DFT results

| crystal | case | functional | remark | result |
|---|---|---|---|---|
| amorphous In-Ga oxide (In:Ga = 1:5) | O atom (bonded to 1 In and 2 Ga; 3.44 Å from the defect) at an O vacancy holding one H (charge +1; as H on metal; the missing O was bonded to 1 In and 2 Ga; nearest metals Ga at 1.8 Å, In at 2.2 Å, Ga at 2.3 Å, Ga at 3.4 Å and Ga at 3.7 Å) | HSE06 on r2SCAN geometries | such values missed their lab check; a learned potential made the glass | oxygen-17 quadrupolar coupling C_Q 4.85 MHz |
| the gas-phase dissociative electron attachment e⁻ + CF2=CH → CF2 + CH⁻ | parent molecule: 2,2-difluorovinyl radical | PBE0-D3(BJ)//ωB97X-D3(BJ) | not checked against measurements | minimum energy thermochemically required for the reaction at 0 K 3.90 eV |
| GaSb (gallium(III) antimonide) | carbon on the antimony site (CSb), μi = μi(pure element) for every species | hybrid DFT (HSE06) | an unsure finite-size correction; not checked against measurements | defect formation energy E^f for a mid-gap Fermi level 2.55 eV; stable charge state q at midgap EF -1 e; defect formation energy at the valence band maximum (q = -1) 2.99 eV |
| reaction TiI4* + Si* → TiI3* + SiI* on Si-terminated C49-TiSi2(021) (axes a < c < b) | - | optB88-vdW//rev-vdW-DF2 | the same calculation in rev-vdW-DF2 missed its lab check; the surface itself rearranges | activation energy Ea (reference: reactants adsorbed separately) 0.37 eV |